According to HSE06+D3(BJ), CS2 (Pbcn) has a computed band gap of 3.75 eV.
At the MACE-MPA-0 (machine-learned potential) level, cubic Ti₃W₅ (Im3̄m) shows a formation energy of 0.00 eV atom⁻¹.
At the r2SCAN meta-GGA level, rhombohedral GdYP₂ (R3̄m) (+2.4% biaxial (0001) strain at constant perpendicular cell length) shows a net magnetization of 1.75 Bohr magnetons per atom.
At the r2SCAN meta-GGA level, trigonal Co₄Pd₃Ni₃ (P3m1) shows a cell volume per atom of 12.2 Å^3/atom.